AlCuO2 [I-42d, #122] was studied in HSE06, where its min. optical phonon freq. at Γ (imag. as negative) equals 35.02 1/cm. Within HSE06, VInO4 [F-43m, #216] is found to have a min. optical phonon freq. at Γ (imag. as negative) of -47.30 1/cm. VCu3Se3Te [R3m, #160] (on the lattice of Cu3VS3Te) was studied in PET-OMAD-S (machine-learned potential), where its min. optical phonon freq. at Γ (imag. as negative) equals 63.02 1/cm. CuLiBa2 [P4/mmm, #123] was studied in PBEsol, where its min. optical phonon freq. at Γ (imag. as negative) equals 42.40 1/cm. Within HSE06, AuNbTiHf [P4mm, #99] is found to have a min. optical phonon freq. at Γ (imag. as negative) of 100.2 1/cm. Within HSE06, TaNSe [C2/m] is found to have a min. optical phonon freq. at Γ (imag. as negative) of 14.07 1/cm. epsilon-InSe (-2% uniaxial strain along [0001]) was studied in rev-vdW-DF2, where its min. optical phonon freq. at Γ (imag. as negative) equals 21.10 1/cm. Within PBEsol, Na2PbOTe [P4/mmm] is found to have a min. optical phonon freq. at Γ (imag. as negative) of -184.5 1/cm, a reflectance (589 nm) of 45.60 %, an index of refraction at 589 nm of 4.182, an imaginary part of the refractive index at 589 nm of 1.975, an index of refraction at 193 nm of 1.366 and an imaginary part of the refractive index at 193 nm of 1.630. AgMgP [P4/nmm, #129] was studied in PET-MAD-S 1.6 (machine-learned potential), where its min. optical phonon freq. at Γ (imag. as negative) equals 40.67 1/cm. Pt5Hf [Cmmm, #65] was studied in HSE12s, where its min. optical phonon freq. at Γ (imag. as negative) equals 94.48 1/cm. pyrochlore Ti2Lu2O7 was studied in PBEsol, where its min. optical phonon freq. at Γ (imag. as negative) equals -27.03 1/cm, its average high-frequency dielectric constant equals 6.092, its isotropically averaged refractive index n(λ → ∞) equals 2.468 and its linear birefringence (e-ray index minus o-ray index) equals 0.000. Within SevenNet-0 (machine-learned potential), Zn2Au2Pd [R-3m, #166] is found to have a min. optical phonon freq. at Γ (imag. as negative) of 56.96 1/cm.